Formula	Symmetry	System	Theory	Remark	Result
GaN (wurtzite), Be content 4.17% and Hf content 4.17% of cation sites	-	unstressed, disorder represented by a single Ga44Be2Hf2N48 quasirandom cell	hybrid DFT (HSE06)	not checked against measurements	κ⊥ (static, perpendicular to c, fixed strain) 9.55; static dielectric tensor component ε33 at fixed strain 10.72
amorphous SiOCN with 11 at.% H (Si40O40N18C10H14 model)	-	reaction Si-O + H2S → Si-SH + H-O of one molecule with one Si-O bond, one typical site, d(Si–O) = 1.66 Å, ∠Si–O–Si = 120°, attacked Si coordination 2 O + 1 N + 1 C, leaving O coordination 2 Si	r2SCAN+rVV10	the glass is a bond-switching model	computed Eg(Γ) before the molecule arrives 4.34 eV; computed supercell band gap at Γ with the unreacted molecule nearby 4.39 eV
amorphous Ga-Zn-O with Ga:Zn = 1:1	-	H atom (neighbours Zn at 1.62 Å (which has 3 O), Ga at 1.70 Å (3 O); nearest O at 2.49 and 2.58 Å; H at 2.08 Å) at an O vacancy holding two H (charge 0; as two H on metals; the missing O was bonded to 2 Ga and 1 Zn; nearest metals Ga at 1.7 Å, Ga at 2.0 Å, Zn at 2.4 Å, Zn at 3.0 Å and Zn at 3.3 Å)	DFT (r2SCAN)	such values missed their lab check, which had only other elements; a learned potential made the glass	²H quadrupolar coupling constant (C_Q) 0.087 MHz; EFG asymmetry parameter η 0.21
reaction Pt(MeCp)(CH3)3* + H* → Pt(MeCp)(CH3)2* + CH4* on Pt(111)	-	-	r2SCAN+rVV10//rev-vdW-DF2	the same calculation in rev-vdW-DF2 missed its lab check	activation energy relative to the separately adsorbed reactants 1.31 eV
Hf(NH2)Br(ads) → HfBr(ads) + NH2(ads) on mixed-terminated (Hf/N) HfN(100)	-	-	r2SCAN+rVV10//rev-vdW-DF2	this method puts whole depositions too far uphill	reaction energy for separately adsorbed reactants and products 1.34 eV
hexagonal La2O3	P-3m1, No. 164	V_O-Al_La pair, q = +2, O sites with O–La = 2.73 Å (×6) and O–La = 2.37–2.45 Å (×4), respectively	DFT (r2SCAN)	-	Q_La (Bader, single atom at r = 3.5 Å from the defect centre) 2.10 e; Q_La (Bader, single atom at r = 3.6 Å from the defect centre) 2.07 e; Q_O (Bader, single atom at r = 3.8 Å from the defect centre) -1.37 e; Q_La (Bader, single atom at r = 3.9 Å from the defect centre) 2.09 e; Q_O (Bader, single atom at r = 4.3 Å from the defect centre) -1.37 e; Q_O (Bader, single atom at r = 4.7 Å from the defect centre) -1.52 e
HfSiO4 in non-crystalline form	-	reaction Si-O + H2S → Si-SH + H-O of one molecule with one Si-O bond, one site chosen for a low-lying TS, bond length 1.63 Å, attacked Si neighbors: 4 O, leaving O neighbors: 1 Si + 1 Hf, Si–O–Hf angle: 121°	rev-vdW-DF2 on r2SCAN+rVV10 geometries	not checked against measurements; a learned potential made the glass; other bonds change too; the search is unsure in glasses with a metal	energy of the molecular precursor state relative to the gas-phase molecule plus the empty glass -0.47 eV
the gas-phase protolysis SiCl(CH3)3 + CH3SH → SiCl(CH3)2(SCH3) + CH4	-	-	transition-state theory with Eckart tunneling on CCSD(T)//ωB97X-D3(BJ)	the same calculation in ωB97M-V missed its lab check on rates	log10 k at 100 °C (high-pressure limit, k in cm³ molecule⁻¹ s⁻¹) -45.7; log10 k at 200 °C (high-pressure limit, k in cm³ molecule⁻¹ s⁻¹) -39.1; log10 k at 300 °C (high-pressure limit, k in cm³ molecule⁻¹ s⁻¹) -34.8; log10 k at 400 °C (high-pressure limit, k in cm³ molecule⁻¹ s⁻¹) -31.8
Si	-	In_Si-Au_Si pair, charge +1, spin 1/2, about Cs symmetry, nucleus: Si with 4 Si at 2.33 to 2.36 Å, 6.19 Å from the atom with the most spin, mean of 2 alike	hybrid DFT (HSE06)	the isotropic part lacks core polarization	Fermi-contact hyperfine coupling a for silicon-29 -6.02 MHz; anisotropic part b of the silicon-29 hyperfine interaction (where A∥ = a + 2b) -3.90 MHz
gaseous ScH(iPr)2	-	name: hydridodiisopropylscandium	CCSD(T)//ωB97X-D3(BJ)	not checked against measurements	ionisation energy (vertical) 7.70 eV; adiabatic ionisation energy 7.08 eV; EA_ad (rearranged anion structure) 0.51 eV; vertical detachment energy of the isomerized anion 0.89 eV
substitutional Ga on the W site in amorphous W2C	-	unweighted average over sites	RPBE on r2SCAN geometries	not checked against measurements; a learned potential made the glass	E_sub with μ_Ga and μ_W set to the bulk elements 0.71 eV
the aqueous cleavage of the Si-O bond of SiF3-OSi(OH)3 (a cluster model of SiO2) by water (helped by acetic acid)	-	3 further explicit waters, etchant at 1 mol/L, associative path	PBE0-D3(BJ)/SMD//B3LYP-D4	this method missed its lab check; the change with temperature is unreliable; a lower path may exist	log10 of the reaction rate per bond in 1/s from the Eyring equation at 80 °C with 1 M etchant 5.5
a 5-atom Fe cluster on bare NiAl(110)	-	lowest form found, unreacted with the surface	r2SCAN+rVV10	this method missed its lab check	−E_form per atom of the adsorbed cluster, relative to isolated adatoms (positive = stable) 0.30 eV; detachment energy of one atom to an isolated adatom 0.57 eV; energy per atom above the bulk-metal reference 1.04 eV; binding energy per atom relative to free atoms (positive = bound) 3.85 eV; energy cost of dividing into two surface-bound clusters with 3 and 2 atoms 0.84 eV
Ti substituting for Al at the Σ5 (210)[001] symmetric tilt grain boundary in CsCl-type RuAl	-	0.84 solute atoms per nm²	LAK + Landauer transport	the same calculation in r2SCAN missed its lab check on pure metals' clean boundaries; the solute hardly binds there; the solute's site lies off the boundary plane; may not be converged	increase in resistance-area product over the clean boundary 0.050 fΩ m²; specific resistance 2.00 fΩ m²; mean electron reflectivity 72.6 %; areal Landauer conductance 0.3637 ×10¹⁵ S/m²
B transport along the (10-11)/[1-210] symmetric tilt grain boundary in hexagonal close-packed Ru	-	-	DFT (r2SCAN)	this method missed its lab check	E_seg relative to the most stable bulk Ru site (negative = bound) -0.52 eV
CCHCHC on N-precovered Ir(111) (3.9 N/nm²)	-	slab cell with a surface area of 1.03 nm²	RPBE//rev-vdW-DF2	the same calculation in rev-vdW-DF2 missed its lab check on clean surfaces	formation energy w.r.t. CH4(g) + H2(g) 6.12 eV; E_ads − E_ads(clean surface), positive if weaker 0.93 eV
B-Nb2O5	C2/c	Sr on Nb's site, with the pure elements as reservoirs	hybrid DFT (HSE06)	a hybrid suits this metal reservoir poorly; not checked against measurements	formation energy (EF = Eg/2) 5.11 eV; q minimizing the formation energy E_f(q) at EF = Eg/2 above the VBM -3 e; formation energy in the +3 charge state with the Fermi level at the valence band maximum 1.84 eV; formation energy in the +1 charge state with the Fermi level at the valence band maximum 4.17 eV; formation energy in the 0 charge state with the Fermi level at the valence band maximum 5.76 eV; formation energy in the -1 charge state with the Fermi level at the valence band maximum 7.47 eV
reaction in which H2O2 in water oxidizes the indium–arsenic bond of the InAs model cluster In(OH)2(H2O)-AsH2	-	no extra waters treated explicitly, 1 molar etchant, oxidation in multiple steps	LC-ωPBE-D3(BJ)/SMD//B3LYP-D4	this method missed its lab check; in ωB97M-V/SMD it lies below a neighboring minimum, so is no barrier from that side; includes the metal's uptake of water; the metal may hold too few waters	Gibbs free energy of TS2 (2 H transfers) relative to the separated reactants at 25 °C -251.4 kJ mol⁻¹
Zr	P63/mmc	B migration by the interstitial mechanism, at the highest saddle for diffusion in three dimensions, B next to 6 Zr	DFT (r2SCAN)	-	minimum B-Zr distance 2.23 Å; separation of the boron atom from the closest ideal B-neighboring zirconium lattice site 1.68 Å; B jump distance 1.79 Å
amorphous Ga-Zn-O with Ga:Zn = 5:1	-	O atom (bonded to 3 Ga; 2.87 Å from the defect) at interstitial H (charge -1; as a hydroxyl; nearest metals Ga at 2.4 Å, Ga at 2.5 Å, Ga at 2.8 Å, Ga at 3.0 Å and Ga at 3.2 Å)	HSE06 on r2SCAN geometries	such values missed their lab check; a learned potential made the glass; metals trap two of the electrons; includes a lasting rearrangement of the glass	electric quadrupole coupling constant C_Q of the O-17 nucleus 5.88 MHz
amorphous In-Ga-Zn oxide (In:Ga:Zn = 3:2:1)	-	In atom (bonded to 6 O; 3.73 Å from the defect) at an O vacancy holding two H (charge 0; as two H on metals; the missing O was bonded to 3 In and 1 Ga; nearest metals In at 2.1 Å, Ga at 2.2 Å, In at 2.4 Å, In at 2.4 Å and Ga at 3.7 Å)	LAK on r2SCAN geometries	such values missed their lab check, which had only other elements; a learned potential made the glass	nuclear quadrupole interaction constant C_Q(¹¹⁵In) -226 MHz
cubic C	Fd-3m, No. 227	Mg_C-Mg_C pair, charge -2, atom: C with 3 C at 1.48 to 1.59 Å and 2 Mg at 1.82 to 2.28 Å, 1.8 Å from the defect	HSE06 ΔSCF on r2SCAN geometries	such values missed their lab check; one k-point can split like atoms by about 0.3 eV	ΔBE(C 1s) vs. defect-free bulk -3.78 eV
W(CO)6/NH3 process for W, W(CO)6(g) + 6 NH3(g) → W(s) + 6 HCN(g) + 6 H2O(g)	-	-	r2SCAN+rVV10//rev-vdW-DF2	this method missed its lab check, putting depositions too far uphill	reaction energy (electronic) 8.18 eV; reaction Gibbs energy at 200 °C with all gaseous species at partial pressures of 1 bar 4.13 eV; reaction Gibbs energy at 300 °C with all gaseous species at partial pressures of 1 bar 3.39 eV; reaction Gibbs energy at 400 °C with all gaseous species at partial pressures of 1 bar 2.65 eV
reaction of adsorbed Mo(NH3)Cl3 to form adsorbed Mo(HCl)(NH2)Cl2 at the molybdenum/nitrogen-terminated (001) face of beta-phase Mo2N	-	-	harmonic transition-state theory on rev-vdW-DF2	this method missed its lab check on barriers; the barrier may be far too high, as the path may not begin at the reactant's lowest pose; only an estimate, as no saddle converged	log10(kf/s⁻¹) at 300 °C 0.0
product complex of the gas-phase protolysis Sc(Me-amd)Cp2 + CH3OH → Sc(CH3O)Cp2 + HMe-amd	-	singlet; HMe-amd: N,N'-dimethylacetamidine, Me-amd: N,N'-dimethylacetamidinate	PW6B95-D3(BJ)//ωB97X-D3(BJ)	not checked against measurements	ΔH_298 with respect to the isolated reactants -83.8 kJ mol⁻¹
VOCl3···N2H4 precursor complex on the gas-phase protolysis pathway to VO(NH2NH)Cl2 + HCl	-	in the singlet electronic state	r2SCAN-D4//ωB97X-D3(BJ)	not checked against measurements	ΔH_298 with respect to the isolated reactants -77.1 kJ mol⁻¹
hexagonal AlTi2C	P6_3/mmc, No. 194	Cd_Ti defect	RPBE on r2SCAN geometries	not checked against measurements	solution energy of Cd relative to bulk Cd and bulk Ti 3.57 eV
Rh	Fm-3m	in compression along [110], other stresses relaxed	DFT (r2SCAN)	past the first instability in r2SCAN	min. phonon freq. (12% compressive strain, small-supercell q-points, excl. Γ acoustic modes, imaginary if < 0) -1.88 THz; min. phonon freq. (17.3% compressive strain, small-supercell q-points, excl. Γ acoustic modes, imaginary if < 0) -5.04 THz
hydroxylated (-111) surface of monoclinic ZrO2 with 4.5 bridging OH groups per nm²	-	surface Zr atom (bonded to 6 O, and to O of the adsorbate; 1.2 Å below the adsorbate-free surface's top heavy atom) beside adsorbed atomic O, adsorbate coverage of 0.75 per nm²	HSE06 ΔSCF on r2SCAN+rVV10 geometries	its lab check passed, but had no case like this; a bond of the surface opens; less sure for a transition metal in a compound	Zr 3d5/2 binding energy shift relative to the substrate peak 0.54 eV
amorphous 2:1:2 indium-gallium-zinc oxide	-	In atom (with a share of the trapped electrons; neighbours O at 2.06, 2.22, 2.22 and 2.25 Å; nearest metal In at 2.84 Å; 2.06 Å from the defect) at an O vacancy with one H 2.9 Å away (charge -1; as H on metal; the missing O was bonded to 2 Ga and 1 Zn; the metals nearest to the vacant site are In at 2.1 Å, In at 2.1 Å, Zn at 2.2 Å, Zn at 3.3 Å and Ga at 3.4 Å)	HSE06 on r2SCAN geometries	such values missed their lab check, which had only other elements; a learned potential made the glass; it may ionize in a larger cell; metals trap two of the electrons, and in HSE06 such forms are almost never as stable as charge +1; includes a lasting rearrangement of the glass	nuclear quadrupole interaction constant C_Q(¹¹⁵In) -209 MHz; EFG asymmetry parameter η 0.37
ZnTe (F-43m) at 6.25% Li occupancy of the Zn site (1.1×10²¹ Li atoms per cm³)	-	r2SCAN+rVV10-optimized lattice of the undoped material, ordered uncharged dopants	DFT (r2SCAN)	not checked against measurements	SOC correction to EV − EF in a rigid-band model of the pristine host at equal hole density 0.173 eV
β-Si3N4(0001) with 6.0 OH and 6.0 NH per nm²	-	etch step (*N)2Si(OH)2 + H2O(g) → (*N)Si(OH)3 + *NH (H2O breaking the Si-N back bond; once the site has reacted with 1 H2O; the site also has a dative bond to *NH2), 1.50 nm² cell	r2SCAN+rVV10	the surface is metastable, as it has a lower form	difference in outward supercell dipole between the transition state and the starting surface (TS minus surface) 0.20 e Å